Simulation summary

Crystal & Symmetry & Case & Theory & Remark & Result \\
\hline
Sc3AlIn2N6 & C2/m & - & PET-OMat-S (machine-learned potential) & - & formation energy -1.0 eV per atom \\
indium monosulfide & P6₃/mmc & two-dimensional (2D) nanosheet, 1 layer & vdW-DF-C09 & - & electron affinity 4.4 eV \\
Mg3H2Cl4 & I4/mmm & - & GGA-PBEsol & - & static dielectric constant 9 \\
honeycomb sodium iridate & - & Bi replacing Ir, 25% Bi & LDA & - & density of states within about 0.4 eV of the Fermi level 0.412 states/eV per atom; spin polarisation near the Fermi level -19.50 %; net spin moment of the cell 1.744 μB; largest spin moment on one atom 0.540 μB \\
Sn₃Si₄ & R3m & - & GGA-PBEsol & - & formation energy 0.2 eV per atom \\
In₃Ga₉Te₂SeS₉ & P31m & neutral gallium antisite on the sulfur site (Ga(S)) (site 2 of 4), 24-atom cell & PBE+D3(BJ) & doubtful: the moment doesn't fit the electron count, so bands are partly filled on this k-mesh & net spin moment of the cell 0.874 μB; largest spin moment on one atom 0.093 μB \\
Pt2Bi3Sb & R-3 & (0001) surface, 4.0 Å film & GGA-PBE & - & work function 3.9 eV \\
Cd2Mn3Te5 & R3m & (11-20) surface, 6.8 Å film & GGA-PBEsol & not the ground state & mean distance to the nearest neighbour 2.677 Å; distance between the film's outermost nuclei 4.993 Å; shortest distance between two atoms 2.630 Å \\
Fe₂CoZn & P4/mmm & - & GGA-PBE & - & density of states within about 0.4 eV of the Fermi level 0.681 states/eV per atom; spin polarisation near the Fermi level -51.91 %; largest spin moment on one atom 2.591 μB \\
CdSn₅O₆ & Pmm2 & - & LDA & doubtful & density of states within about 0.4 eV of the Fermi level 0.131 states/eV per atom \\
LiBi & P4/mmm & lead substitutional on bismuth (Pb(Bi)), 1 in 16 & GGA-PBEsol & - & density of states within about 0.4 eV of the Fermi level 0.326 states/eV per atom \\
Sn2Sb2Se5 & Cm & (010) surface, 11.8 Å film & GGA-PBE & - & mean distance to the nearest neighbour 2.668 Å; distance between the film's outermost nuclei 9.542 Å; shortest distance between two atoms 2.581 Å \\
Na2Ag4NbBiTe8 & Amm2 & - & GGA-PBEsol & - & density 5.533 g/cm³; mean distance to the nearest neighbour 2.736 Å; lattice constant a 9.582 Å; lattice constant b 9.604 Å; lattice constant c 11.74 Å; mean distance from Nb to its 4 nearest neighbours 2.608 Å \\
TaMoN₂ & P6̄ & tungsten substitutional on molybdenum (W(Mo)) (site 2 of 3), 1 in 9 & GGA-PBEsol & - & density of states within about 0.4 eV of the Fermi level 0.495 states/eV per atom \\
NiFe(112̄0) & R3̄m & 8.7 Å film & GGA-PBEsol & - & work function 4.4 eV \\
Al3NPAs & P3m1 & (11-20) surface, 7.3 Å film & HSEsol & - & ionization energy 5.8 eV \\